{"compound": "one H2 molecule on free-standing pristine monolayer 1H-MoS2", "system": "in its physisorption well", "method": "r2SCAN+rVV10", "magnetic moment from the integrated net spin density [μ_B]": 0.00}
{"compound": "added O atom at a regular Si-Si bond near the SiO2/Si(001) interface", "system": "0.2 Å from interface 2 on the amorphous SiO2 side", "method": "hybrid DFT (HSE06)", "remark": "one site in one model", "net magnetic moment (spin only) in charge state 0 [μ_B]": 0.00, "nearest-neighbor distance of the O atom, to Si, charge state 0 [Å]": 1.588, "IAO partial charge on O (charge state 0) [e]": -0.93}
{"compound": "substitutional indium (In_Hf) near the interface in an amorphous HfO2-on-InGa3Zn2O8 stack, both layers amorphous", "system": "at a depth of 1.8 Å in amorphous HfO2 from interface 1, 6-fold coordinated by O", "method": "hybrid DFT (HSE06)", "remark": "one site in one model", "net magnetic moment (spin only) in charge state +1 [μ_B]": 0.00, "nearest-neighbor distance of the In atom, to O, charge state +1 [Å]": 2.077, "IAO partial charge on In (charge state +1) [e]": 1.17}
{"compound": "interstitial O near the interface of Al2O3 on GaN(0001)", "system": "2.2 Å into the GaN from interface 1, the Ga face, (0001), of GaN against Al2O3, bonded to 4 Ga at charge +2, bonded to 3 Ga at charge -2", "method": "hybrid DFT (HSE06)", "remark": "one site in one model", "net magnetic moment (spin only) in charge state 0 [μ_B]": 0.00, "nearest-neighbor distance of the O atom, to N, charge state 0 [Å]": 1.435, "IAO partial charge on O (charge state 0) [e]": -0.54}
{"compound": "Ge dangling bond (backed by two Si and one Ge) with N in place of the Ge near the interface of SiO2 on relaxed Si0.5Ge0.5(001)", "system": "d_int = 1.4 Å (in Si0.5Ge0.5, from interface #1)", "method": "hybrid DFT (HSE06)", "remark": "one site in one model", "net magnetic moment (spin only) in charge state -1 [μ_B]": 1, "nearest-neighbor distance of the N atom, to Si, charge state -1 [Å]": 1.708, "IAO partial charge on N (charge state -1) [e]": -1.03, "Hirshfeld spin moment of the Ge atom carrying the most spin, charge state -1 [μ_B]": 0.33}
{"compound": "interstitial H near the interface of amorphous Al2O3 on amorphous Si3N4", "system": "2.4 Å into the amorphous Si3N4 from interface 2, bonded to 1 N at charge +1, bonded to 1 Si at charge -1", "method": "hybrid DFT (HSE06)", "remark": "one site in one model", "net magnetic moment (spin only) in charge state -1 [μ_B]": 0.00, "nearest-neighbor distance of the H atom, to Si, charge state -1 [Å]": 1.443, "IAO partial charge on H (charge state -1) [e]": -0.12}
{"compound": "an O vacancy with added H near the interface of HfO2 on GaN(0001)", "system": "0.8 Å into the amorphous HfO2 from interface 1, the Ga face, (0001), of GaN against HfO2", "method": "hybrid DFT (HSE06)", "remark": "one site in one model", "net magnetic moment (spin only) in charge state -1 [μ_B]": 0.00, "nearest-neighbor distance of the H atom, to Hf, charge state -1 [Å]": 1.921, "IAO partial charge on H (charge state -1) [e]": -0.22}
{"compound": "near-interface O vacancy holding 2 H atoms at SiO2 on (11-20)-oriented 4H-SiC", "system": "0.6 Å from interface 1 on the amorphous SiO2 side", "method": "hybrid DFT (HSE06)", "remark": "one site in one model; the passivant doesn't stay bonded at the defect", "net magnetic moment (spin only) in charge state 0 [μ_B]": 0.00}
{"compound": "indium vacancy near the Al2O3/In0.5Ga0.5As(110) interface", "system": "7.0 Å deep in In0.5Ga0.5As at the lower interface 2, In0.5Ga0.5As(110)/Al2O3, 4 As neighbours", "method": "hybrid DFT (HSE06)", "remark": "one site in one model; the defect moves or rebonds away from this site", "net magnetic moment (spin only) in charge state +3 [μ_B]": 0.00, "minimum arsenic–arsenic separation across the vacancy in the +3 charge state [Å]": 2.48}
{"compound": "an N vacancy near the interface of SiO2 on the polar faces of Al0.25Ga0.75N", "system": "5.8 Å into the Al0.25Ga0.75N from interface 2, the N face, (000-1), of Al0.25Ga0.75N against SiO2, at a site bonded to 2 Al + 2 Ga", "method": "hybrid DFT (HSE06)", "remark": "one site in one model", "net magnetic moment (spin only) in charge state +1 [μ_B]": 0.00, "minimum gallium–gallium separation across the vacancy in the +1 charge state [Å]": 3.03}
{"compound": "substitutional nitrogen (N_O) near the interface in an amorphous Al2O3-on-InGaZnO4 stack, both layers amorphous", "system": "site with 2 Ga, 1 In and 1 Zn neighbors in amorphous InGaZnO4, 6.6 Å away from interface 2", "method": "hybrid DFT (HSE06)", "remark": "one site in one model", "net magnetic moment (spin only) in charge state +4 [μ_B]": 1, "nearest-neighbor distance of the N atom, to O, charge state +4 [Å]": 1.334, "IAO partial charge on N (charge state +4) [e]": -0.01, "Hirshfeld spin moment of the N atom carrying the most spin, charge state +4 [μ_B]": 0.50}
{"compound": "O dangling bond (backed by one Si) with added H near the interface of amorphous SiO2 on monolayer MoS2", "system": "2.4 Å from interface 2 on the amorphous SiO2 side", "method": "HSE06+D3(BJ)", "remark": "one site in one model", "net magnetic moment (spin only) in charge state 0 [μ_B]": 0.00}
{"compound": "V_Al near the Al0.25Ga0.75N/GaN(0001) interface, with the Al0.25Ga0.75N pseudomorphic", "system": "1.0 Å inside Al0.25Ga0.75N, measured from interface 2 with the N-polar (000-1) face of GaN, bonded to 4 N", "method": "hybrid DFT (HSE06)", "remark": "one site in one model", "net magnetic moment (spin only) in charge state -2 [μ_B]": 1, "minimum nitrogen–nitrogen separation across the vacancy in the -2 charge state [Å]": 3.47, "Hirshfeld spin moment of the N atom carrying the most spin, charge state -2 [μ_B]": 0.75}
{"compound": "an N vacancy with added H near the interface of Si3N4 on the polar faces of GaN", "system": "6.0 Å into the GaN from interface 2, the N face, (000-1), of GaN against Si3N4", "method": "hybrid DFT (HSE06)", "remark": "one site in one model", "net magnetic moment (spin only) in charge state -1 [μ_B]": 1, "nearest-neighbor distance of the H atom, to Ga, charge state -1 [Å]": 1.661, "IAO partial charge on H (charge state -1) [e]": -0.15, "Hirshfeld spin moment of the Ga atom carrying the most spin, charge state -1 [μ_B]": 0.20}
{"compound": "a regular Ge-Ge bond with added 2 H near the interface of GeO2 on Ge(001) (model 2)", "system": "0.0 Å into the Ge from interface 1", "method": "hybrid DFT (HSE06)", "remark": "one site in one model; the defect moves or rebonds away from this site", "net magnetic moment (spin only) in charge state 0 [μ_B]": 0.00}
{"compound": "near-interface oxygen vacancy in the a-Al2O3/ZnO(11-20) stack", "system": "at a depth of 4.2 Å in amorphous Al2O3 from interface 2, 3-fold coordinated by Al", "method": "hybrid DFT (HSE06)", "remark": "one site in one model", "net magnetic moment (spin only) in charge state +1 [μ_B]": 1, "minimum aluminum–aluminum separation across the vacancy in the +1 charge state [Å]": 3.20, "Hirshfeld spin moment of the Al atom carrying the most spin, charge state +1 [μ_B]": 0.35}
{"compound": "interstitial In near a-SiO2 on a-InGaZnO4, model 2", "system": "5.1 Å into the amorphous InGaZnO4 from interface 1, bonded to 5 O at charge +3", "method": "hybrid DFT (HSE06)", "remark": "one site in one model; the defect moves or rebonds away from this site", "net magnetic moment (spin only) in charge state +3 [μ_B]": 0.00, "nearest-neighbor distance of the In atom, to O, charge state +3 [Å]": 2.067, "IAO partial charge on In (charge state +3) [e]": 1.24}
{"compound": "Se vacancy with added 2 H near the interface of amorphous Al2O3 on monolayer WSe2", "system": "within 1L WSe2, 1.6 Å away from interface no. 1", "method": "HSE06+D3(BJ)", "remark": "one site in one model", "net magnetic moment (spin only) in charge state -1 [μ_B]": 1, "Hirshfeld spin moment of the W atom carrying the most spin, charge state -1 [μ_B]": 0.51}
{"compound": "added Sb atom in a-Si:H (H content 10 at.%)", "system": "q = +1, mean over supercells", "method": "DFT (r2SCAN)", "remark": "a learned potential made the glass", "total magnetic moment in the initial state of migration [μ_B]": 0.0, "minimum Sb–neighbour separation at the beginning of the migration path [Å]": 2.54, "E_strain(IS) of the amorphous host, migration [eV]": 1.09}
{"compound": "one O2 molecule on free-standing graphene containing a divacancy with 4 O atoms substituted at its rim", "system": "physisorbed", "method": "rev-vdW-DF2 on r2SCAN+rVV10 geometries", "magnetic moment from the integrated net spin density [μ_B]": 1.96}
{"compound": "Ga_Si near the SiO2/GaN polar-face interfaces", "system": "a-SiO2/GaN(000-1) N-face, interface 2, 2.0 Å into the a-SiO2, site bonded to 1 N and 3 O", "method": "hybrid DFT (HSE06)", "remark": "one site in one model", "net magnetic moment (spin only) in charge state +1 [μ_B]": 0.00, "nearest-neighbor distance of the Ga atom, to O, charge state +1 [Å]": 1.781, "IAO partial charge on Ga (charge state +1) [e]": 1.13}
{"compound": "Hf on Al's site near the interface of amorphous HfO2 on amorphous Al2O3", "system": "0.4 Å into the amorphous Al2O3 from interface 1, at a site bonded to 5 O", "method": "hybrid DFT (HSE06)", "remark": "one site in one model", "net magnetic moment (spin only) in charge state -1 [μ_B]": 0.00, "nearest-neighbor distance of the Hf atom, to O, charge state -1 [Å]": 2.054, "IAO partial charge on Hf (charge state -1) [e]": 1.08}
{"compound": "substitutional W on the Hf site near the interface of amorphous HfO2 on monolayer WSe2", "system": "at a depth of 5.9 Å in amorphous HfO2 from interface 1, 7-fold coordinated by O", "method": "HSE06+D3(BJ)", "remark": "one site in one model", "net magnetic moment (spin only) in charge state -1 [μ_B]": 1, "nearest-neighbor distance of the W atom, to O, charge state -1 [Å]": 2.064, "IAO partial charge on W (charge state -1) [e]": 1.32, "Hirshfeld spin moment of the W atom carrying the most spin, charge state -1 [μ_B]": 0.85}
{"compound": "V_Si near the interface of HfO2/SiO2 on Si(001)", "system": "on the Si side, 4.4 Å from interface 1 (SiO2 on the top (001) face of Si), site with 4 Si nearest neighbors", "method": "hybrid DFT (HSE06)", "remark": "one site in one model", "net magnetic moment (spin only) in charge state +1 [μ_B]": 1, "minimum silicon–silicon separation across the vacancy in the +1 charge state [Å]": 2.96, "Hirshfeld spin moment of the Si atom carrying the most spin, charge state +1 [μ_B]": 0.47}